According to r2SCAN+rVV10, C8H24As6BiN2RbS12 in R-3 has a field gradient Vzz (N) of -0.45 ×10²¹ V/m², a field gradient's asymmetry (N) of 0.00, a quadrupole coupling size (N) of 0.221 MHz and a highest NQR line (N) of 0.166 MHz. At the r²SCAN level, Mg4RhBi in C2/c shows a field gradient Vzz (Rh) of -17.0 ×10²¹ V/m², a field gradient's asymmetry (Rh) of 0.13, a field gradient Vzz (Bi) of 7.61 ×10²¹ V/m², a field gradient's asymmetry (Bi) of 0.35, a quadrupole coupling size (Bi) of 77.7 MHz and a highest NQR line (Bi) of 12.8 MHz. According to r²SCAN, Mg6CuSi in Amm2 has a field gradient Vzz (Cu) of 1.06 ×10²¹ V/m², a field gradient's asymmetry (Cu) of 0.10, a quadrupole coupling size (Cu) of 5.63 MHz, a highest NQR line (Cu) of 2.82 MHz, a field gradient Vzz (Si) of -2.80 ×10²¹ V/m² and a field gradient's asymmetry (Si) of 0.78. At the r2SCAN+U level, MgCuO2 in Cmmm, orthorhombic shows a field gradient Vzz (Mg) of -1.47 ×10²¹ V/m², a field gradient's asymmetry (Mg) of 0.34, a quadrupole coupling size (Mg) of 7.07 MHz and a highest NQR line (Mg) of 2.08 MHz. At the r²SCAN level, Pd2SrAsP in I4/mmm, tetragonal shows a field gradient Vzz (Sr) of -0.87 ×10²¹ V/m², a field gradient's asymmetry (Sr) of 0.00, a quadrupole coupling size (Sr) of 6.40 MHz, a highest NQR line (Sr) of 1.07 MHz, a field gradient Vzz (As) of 9.11 ×10²¹ V/m² and a field gradient's asymmetry (As) of 0.00. According to r²SCAN, sodium thallide (NaTl) in P63/mmc, hexagonal has a field gradient Vzz (Na) of -0.12 ×10²¹ V/m², a field gradient's asymmetry (Na) of 0.00, a quadrupole coupling size (Na) of 0.290 MHz and a highest NQR line (Na) of 0.145 MHz. At the r²SCAN level, Ga2NiMgBa in P4/mmm, tetragonal shows a field gradient Vzz (Ga) of -13.3 ×10²¹ V/m², a field gradient's asymmetry (Ga) of 0.42, a quadrupole coupling size (Ga) of 55.0 MHz and a highest NQR line (Ga) of 28.3 MHz. At the r2SCAN+rVV10 level, H2SeO4 in P212121, orthorhombic shows a field gradient Vzz (Se) of -8.92 ×10²¹ V/m² and a field gradient's asymmetry (Se) of 0.62. According to r²SCAN, La4Ni3Si in Pmm2 has a field gradient Vzz (Si) of 0.62 ×10²¹ V/m² and a field gradient's asymmetry (Si) of 0.35. According to r²SCAN, AgGa2Al in P3m1 has a field gradient Vzz (Ag) of 0.88 ×10²¹ V/m², a field gradient's asymmetry (Ag) of 0.00 and a field gradient Vzz (Al) of 0.00 ×10²¹ V/m². According to r²SCAN, Cd2KCs3F9 in P-3m1, trigonal has a field gradient Vzz (K) of -1.40 ×10²¹ V/m², a field gradient's asymmetry (K) of 0.00, a quadrupole coupling size (K) of 2.04 MHz, a highest NQR line (K) of 1.02 MHz, a field gradient Vzz (Cd) of 1.44 ×10²¹ V/m² and a field gradient's asymmetry (Cd) of 0.00. At the r²SCAN level, PtPd3Ge in C2/m, monoclinic shows a field gradient Vzz (Ge) of -8.80 ×10²¹ V/m², a field gradient's asymmetry (Ge) of 0.29, a quadrupole coupling size (Ge) of 41.7 MHz and a highest NQR line (Ge) of 6.90 MHz. According to r²SCAN, Zr3N in R-3c, rhombohedral has a field gradient Vzz (Zr) of -10.6 ×10²¹ V/m², a field gradient's asymmetry (Zr) of 0.39, a quadrupole coupling size (Zr) of 44.9 MHz, a highest NQR line (Zr) of 13.1 MHz, a field gradient Vzz (N) of -0.25 ×10²¹ V/m² and a field gradient's asymmetry (N) of 0.00. According to r²SCAN, NaLiSi2O5·2H2O in C2/c has a field gradient Vzz (Na) of 1.16 ×10²¹ V/m², a field gradient's asymmetry (Na) of 0.87, a quadrupole coupling size (Na) of 2.92 MHz, a highest NQR line (Na) of 1.64 MHz, a field gradient Vzz (Li) of -0.034 ×10²¹ V/m² and a field gradient's asymmetry (Li) of 0.44. At the r²SCAN level, Ba2NF in I41/amd, tetragonal shows a field gradient Vzz (Ba) of -19.3 ×10²¹ V/m², a field gradient's asymmetry (Ba) of 0.61, a quadrupole coupling size (Ba) of 110 MHz, a highest NQR line (Ba) of 58.4 MHz, a field gradient Vzz (N) of -1.75 ×10²¹ V/m² and a field gradient's asymmetry (N) of 0.00. At the r²SCAN level, SnY3S6 in Cmc21, orthorhombic shows a field gradient Vzz (Sn) of 5.36 ×10²¹ V/m² and a field gradient's asymmetry (Sn) of 0.70. According to r²SCAN, VPd4Pt3 in Immm has a field gradient Vzz (V) of -1.84 ×10²¹ V/m², a field gradient's asymmetry (V) of 0.43, a quadrupole coupling size (V) of 2.31 MHz and a highest NQR line (V) of 0.487 MHz. At the r²SCAN level, Ag3CuPd12 in P4/mmm, tetragonal shows a field gradient Vzz (Cu) of -0.31 ×10²¹ V/m², a field gradient's asymmetry (Cu) of 0.00, a quadrupole coupling size (Cu) of 1.62 MHz and a highest NQR line (Cu) of 0.811 MHz. At the r²SCAN level, TiZrCSb in P-6m2, hexagonal shows a field gradient Vzz (Zr) of 3.47 ×10²¹ V/m², a field gradient's asymmetry (Zr) of 0.00, a quadrupole coupling size (Zr) of 14.8 MHz, a highest NQR line (Zr) of 4.43 MHz, a field gradient Vzz (Ti) of 1.08 ×10²¹ V/m² and a field gradient's asymmetry (Ti) of 0.00. According to r2SCAN+rVV10, SnTmKCl6 in P312, trigonal has a field gradient Vzz (K) of 0.23 ×10²¹ V/m², a field gradient's asymmetry (K) of 0.00, a quadrupole coupling size (K) of 0.340 MHz, a highest NQR line (K) of 0.170 MHz, a field gradient Vzz (Sn) of 2.03 ×10²¹ V/m² and a field gradient's asymmetry (Sn) of 0.00. According to r²SCAN, Al4Y3Si2 in P-62m, hexagonal has a field gradient Vzz (Y) of 3.63 ×10²¹ V/m², a field gradient's asymmetry (Y) of 0.27, a field gradient Vzz (Si) of -2.97 ×10²¹ V/m² and a field gradient's asymmetry (Si) of 0.00. According to r2SCAN+rVV10, MgHg4Se5 in I-4m2 has a field gradient Vzz (Mg) of 0.51 ×10²¹ V/m², a field gradient's asymmetry (Mg) of 0.00, a quadrupole coupling size (Mg) of 2.45 MHz and a highest NQR line (Mg) of 0.735 MHz. According to r²SCAN, Ru2MgTlO8 in C2/m, monoclinic has a field gradient Vzz (Ru) of -2.14 ×10²¹ V/m², a field gradient's asymmetry (Ru) of 0.85, a quadrupole coupling size (Ru) of 23.8 MHz and a highest NQR line (Ru) of 6.46 MHz. According to r²SCAN, SnPtV6 in Pm-3, cubic has a field gradient Vzz (V) of 2.34 ×10²¹ V/m², a field gradient's asymmetry (V) of 0.36, a quadrupole coupling size (V) of 2.94 MHz, a highest NQR line (V) of 0.622 MHz, a field gradient Vzz (Sn) of 0.98 ×10²¹ V/m² and a field gradient's asymmetry (Sn) of 0.00.